Calculated properties

cubic MnSe2 in Pa-3, ferromagnetic configuration by LDA => magnetic moment per atom 0.3 μ_B/atom; vs measured: MnSe2 (P-3m1): saturation moment per atom = 1.3 μB (monolayer, film, approximate, MBE-grown on GaSe-seeded GaAs)
AlFe3O6 in R3 by PBE => magnetic moment per atom 0.5 μ_B/atom
monoclinic Co3Ni2 in C2/m by LDA => magnetic moment per atom 1.2 μ_B/atom; vs measured: Co0.6Ni0.4 (alloy, Fm-3m): saturation moment per atom = 1.33 μB
trigonal VMoSe2Te2 in P3m1 by vdW-DF-cx => magnetic moment per atom 0.1 μ_B/atom
rhombohedral InSbNi2O6 in R3, (0001) in-plane biaxial strain of +2% by r²SCAN => magnetic moment per atom 0.0 μ_B/atom
MnNiP2S6, free-standing 2D crystal, uniaxial strain of +2% parallel to the shortest primitive vector by PBE => magnetic moment per atom 0.7 μ_B/atom
tetragonal FePd3Co3Al in P-4m2 by PBE => magnetic moment per atom 1.0 μ_B/atom
hexagonal FePtSb in P-62m by PBEsol => magnetic moment per atom 0.9 μ_B/atom
Ti2V6C5 in R-3m by PBE => magnetic moment per atom 0.0 μ_B/atom
O3-KCrS2, (0001) in-plane biaxial strain of -3.6% by B3LYP => magnetic moment per atom 0.8 μ_B/atom
Sr3CoTa2O9 in C2 by r²SCAN => magnetic moment per atom 0.2 μ_B/atom
trigonal MnSiSb2 in P3m1, (0001) in-plane biaxial strain of +3% by r²SCAN => magnetic moment per atom 1.0 μ_B/atom
tetragonal PrBiTe2Cl2 in P4mm, +0.5% [110] uniaxial strain by PBE+D3(BJ) => magnetic moment per atom 0.3 μ_B/atom
trigonal ReTe2 in P-3m1 by rev-vdW-DF2 => magnetic moment per atom 0.3 μ_B/atom
CdCo3O4 in R-3c by PBE+U => magnetic moment per atom 0.0 μ_B/atom
tetragonal Mn3NiN in P-4m2, (001) in-plane biaxial strain of -2.4% by PBEsol => magnetic moment per atom 0.0 μ_B/atom
orthorhombic MnFe7B4 in Cmm2, (001) in-plane biaxial strain of +1.2% by PBEsol => magnetic moment per atom 1.0 μ_B/atom
Cs2LiCoF6 in R-3m, +2% biaxial strain in the (0001) plane by HSE06 => magnetic moment per atom 0.4 μ_B/atom
cubic CoMgCr4O8 in F-43m by WC (remark: not the ground state) => magnetic moment per atom 0.8 μ_B/atom
trigonal VHfS2Se2 in P-3m1 by WC => magnetic moment per atom 0.2 μ_B/atom
Pb2CoZnO4 in P4/mmm by PBEsol => magnetic moment per atom 0.3 μ_B/atom
trigonal Tl2MnCoBr6 in P-3m1, (0001) in-plane biaxial strain of +0.75% by PBEsol => magnetic moment per atom 0.8 μ_B/atom
tetragonal SmYAu2Bi4 in P4mm by PBEsol => magnetic moment per atom 0.7 μ_B/atom
CoAg2Cu in P-6m2 by PBE => magnetic moment per atom 0.4 μ_B/atom